Within GGA-PBE, Sr2TiPbO6 [Amm2] (under 9 GPa pressure) is found to have a conduction-band effective mass of 0.46 mₑ.
Within GFN1-xTB (tight binding), HfSi5N8 [Pm] (remark: doubtful) is found to have a conduction-band effective mass of 6.01 mₑ.
ordered ZnTe0.5S0.5 [P-4m2] was studied in r²SCAN, where its conduction-band effective mass equals 0.17 mₑ.
Within GGA-PBE, Na2BiSbO6 [R3] is found to have a conduction-band effective mass of 0.77 mₑ.
Sb4Se3S3 [Pmn21] was studied in DFT-LDA, where its conduction-band effective mass equals 0.48 mₑ.
Within LAK, InAl2As2Sb [Cm] is found to have a conduction-band effective mass of 0.10 mₑ.
carbon dioxide [Ima2] was studied in GGA-PBEsol, where its conduction-band effective mass equals 1.06 mₑ.
Within GGA-PBE, CaLuScTe2Se2 [P2/m] (remark: doubtful) is found to have a conduction-band effective mass of 0.35 mₑ.